Simulation summary

formula, symmetry, case, theory, remark, result
GdB4, P4/mbm, -, PBE, -, total magnetic moment per atom 0.00 μB/atom
CeOF2, P63/mmc, -, r2SCAN, -, formation energy per atom -3.88 eV/atom
NaTlCl2, Cmcm, -, r2SCAN+rVV10, -, theoretical density 4.72 g/cm3; E_compound − E_competing phases 50 meV per atom; E_coh 3.16 eV/atom
PbReO4Cl, "Pmn21, no. 31", -, r2SCAN+rVV10, -, theoretical density 7.04 g/cm3; E_compound − E_competing phases -13 meV per atom; E_coh 5.11 eV/atom
Sr2CoFeO6, "I4/mmm, no. 139", -, r2SCAN, -, theoretical density 5.69 g/cm3; E_compound − E_competing phases 35 meV per atom; E_coh 5.13 eV/atom; electronic density of states at the Fermi level N(EF) 0.09 per eV per atom
Cs3NiCl5, "I4/mcm, no. 140", compare: mixture, RPBE, -, volume calculated with the RPBE functional 41.32 Å3/atom; energy of formation E_f at the RPBE level -1.526 eV/atom
Ta5RuB4, "Pmm2, no. 25", -, PBE, -, volume 12.3 Å3/atom
Na3NiO3, "C2/m, no. 12", -, r2SCAN, -, formation energy per atom -1.35 eV/atom
scheelite-type NaIO4, -, -, r2SCAN+rVV10, -, total magnetic moment per atom 0.00 μB/atom
NaCrO2(SO4), "C2/m, no. 12", -, r2SCAN+U, -, theoretical density 3.00 g/cm3; E_compound − E_competing phases 51 meV per atom
Cs2NiVCl6, "Fm-3m, no. 225", -, r2SCAN+rVV10, -, formation energy per atom -1.81 eV/atom
KLi(NO3)2, "R-3, no. 148", -, r2SCAN+rVV10, -, shear elastic modulus 14 GPa; Young's modulus E 37 GPa
Hg7O6F2, "C2, no. 5", -, r2SCAN+rVV10, -, theoretical density 10.72 g/cm3; E_compound − E_competing phases 30 meV per atom; E_coh 2.27 eV/atom
Be4Cr3O13, "P-4, no. 81", -, r2SCAN, -, total magnetic moment per atom 0.00 μB/atom
BiCoSe2S, "Pnma, no. 62", -, r2SCAN+rVV10, -, total magnetic moment per atom 0.00 μB/atom
TaNi4P2, "P42/mnm, no. 136", -, PBE, -, theoretical density 9.57 g/cm3; E_compound − E_competing phases 1 meV per atom; E_coh 5.46 eV/atom; electronic density of states at the Fermi level N(EF) 0.68 per eV per atom
MgMnNbVO6, "R3, no. 146", -, r2SCAN, -, formation energy per atom -2.68 eV/atom
Pd4Au3Hg, "Im-3m, no. 229", -, PBE, -, volume 17.0 Å3/atom
Er2Rh3Si, "R-3m, no. 166", spin-paired calculation, PBE, 4f levels left out, theoretical band gap 0.00 eV
Na3SbS4, "Cmc21, no. 36", -, PBE, -, total magnetic moment per atom 0.00 μB/atom
BaRuVF9, "R3m, no. 160", -, r2SCAN+rVV10, -, total magnetic moment per atom 0.00 μB/atom
KAgO2, "P21/c, no. 14", -, r2SCAN+rVV10, -, formation energy per atom -0.74 eV/atom
orthorhombic NaMnO2, -, element: Na, r2SCAN+U, -, energy relative to competing phases after complete removal of sodium 193 meV per atom
CoBe3, Pm-3n, -, r2SCAN, -, theoretical density 4.23 g/cm3; E_compound − E_competing phases 285 meV per atom; E_coh 3.97 eV/atom; electronic density of states at the Fermi level N(EF) 0.57 per eV per atom